## wurtzite AlN (P6_3mc, No. 186), titanium–lithium defect pair (Ti(Al)–Li(Al)), charge 0, spin 1/2, about Cs symmetry, nucleus: Al with 4 N at 1.87 to 1.90 Å, 1.89 Å from the atom with the most spin
DD-PBE0 on HSE06 geometries results
²⁷Al C_Q: 4.52 MHz
spin density integrated over the atom's Voronoi cell: -0.001 electrons